Calculated properties

trigonal Hf₆N₂O [P3̄1m, No. 162], at 5 GPa / MACE-MPA-0 (machine-learned potential) / min. optical phonon freq. at Γ (imag. as negative): 90.07 cm^-1
hexagonal LaNiBi [P6₃/mmc, No. 194] / PET-OMat-S (machine-learned potential) / min. optical phonon freq. at Γ (imag. as negative): -48.80 cm^-1
tetragonal scheelite BiVO4 [I41/a] / r²SCAN / min. optical phonon freq. at Γ (imag. as negative): 55.46 cm^-1
orthorhombic Na₂InGaH₄ [Amm2, No. 38] / PET-OMAD-S+D3(BJ) (machine-learned potential) / min. optical phonon freq. at Γ (imag. as negative): 56.65 cm^-1
tetragonal cadmium thioaluminate [P4̄2m, No. 111] / r²SCAN / min. optical phonon freq. at Γ (imag. as negative): 84.65 cm^-1 / mean high-frequency relative permittivity: 4.663 / static refractive index n(0) averaged over directions: 2.159 / optical birefringence (extraordinary minus ordinary): 0.009
rhombohedral Zn₂BiSbO₆ [R3̄, No. 148] / r²SCAN (remark: doubtful: two programs disagree under PBEsol) / min. optical phonon freq. at Γ (imag. as negative): -35.23 cm^-1
AsSI [P21/m] / MACE-MPA-0+D3(BJ) (machine-learned potential) / min. optical phonon freq. at Γ (imag. as negative): 56.97 cm^-1
tetragonal Sr₂Cr₃As₂O₂ [I4̄m2, No. 119], at 12 GPa / MACE-MPA-0 (machine-learned potential) / min. optical phonon freq. at Γ (imag. as negative): -63.84 cm^-1